Within TASK, rhombohedral Cd2LiBrCl4 (space group R3m) is found to have an excess of the minimum direct energy gap over Eg (DFT, TASK functional) of 0.07 eV.
tetragonal MgLiBN2 (space group I-4m2) was studied in TASK, where its excess of the minimum direct energy gap over Eg (DFT, TASK functional) equals 1.13 eV.
monoclinic WRb4O5 (space group C2) was studied in TASK, where its excess of the minimum direct energy gap over Eg (DFT, TASK functional) equals 0.03 eV.
orthorhombic SnSO4 (tin(II) sulfate) (space group Pnma) was studied in TASK, where its excess of the minimum direct energy gap over Eg (DFT, TASK functional) equals 0.15 eV.
trigonal CrBe3O6 (space group P31m) was studied in TASK, where its excess of the minimum direct energy gap over Eg (DFT, TASK functional) equals 0.08 eV.
Within TASK, monoclinic ZnCdBa2O4 (space group Cm) is found to have an excess of the minimum direct energy gap over Eg (DFT, TASK functional) of 0.08 eV.
Within TASK, double perovskite MgLa2GeO6 is found to have an excess of the minimum direct energy gap over Eg (DFT, TASK functional) of 0.12 eV.
Within TASK, trigonal VSrSbO6 (space group P312) is found to have an excess of the minimum direct energy gap over Eg (DFT, TASK functional) of 0.12 eV.
Within TASK, monoclinic VCdAgO4 (space group Cm) is found to have an excess of the minimum direct energy gap over Eg (DFT, TASK functional) of 0.24 eV.
Within TASK, tetragonal Ag2WS4 (silver tetrathiotungstate) (space group I-4) is found to have an excess of the minimum direct energy gap over Eg (DFT, TASK functional) of 0.78 eV.
Within TASK, orthorhombic TlP2ON3 (space group Ima2) is found to have an excess of the minimum direct energy gap over Eg (DFT, TASK functional) of 0.05 eV.
Within TASK, monoclinic AgPtC3N3 (space group Cc) is found to have an excess of the minimum direct energy gap over Eg (DFT, TASK functional) of 0.00 eV.
Within TASK, orthorhombic Cd2MgLi3P3 (space group Imm2) is found to have an excess of the minimum direct energy gap over Eg (DFT, TASK functional) of 0.21 eV.
Within TASK, dreyerite (bismuth orthovanadate) is found to have an excess of the minimum direct energy gap over Eg (DFT, TASK functional) of 0.00 eV.
orthorhombic MoPO4N (space group Cmc2_1) was studied in TASK, where its excess of the minimum direct energy gap over Eg (DFT, TASK functional) equals 0.04 eV.
Within TASK, β-copper thiocyanate (space group P6_3mc) is found to have an excess of the minimum direct energy gap over Eg (DFT, TASK functional) of 0.86 eV.
Within TASK, monoclinic Mg(SCN)2 (magnesium dithiocyanate) (space group C2/m) is found to have an excess of the minimum direct energy gap over Eg (DFT, TASK functional) of 0.43 eV.
Within TASK, Zn4N2BrCl (space group P21) is found to have an excess of the minimum direct energy gap over Eg (DFT, TASK functional) of 0.01 eV.